Simulation summary

crystal	symmetry	case	functional	remark	interaction energy of the pair (negative for attraction) [eV]
hafnium palladium nitride (Hf₇PdN₈)	Cm	long dopant–dopant distance	HSE06	doubtful: it includes the strain energy of another functional's geometry	-0.541
Bi2Si3O8Br	P1	middle pair	PET-OMAD-S (machine-learned potential)	-	-1.451
Ba₁₀Sr₅O₁₃Br₂	C2/m	close dopant pair	r²SCAN	-	-0.498
In₈PoS₇Se₄	P1	long dopant–dopant distance	PET-MAD-S 1.6 (machine-learned potential)	-	-0.061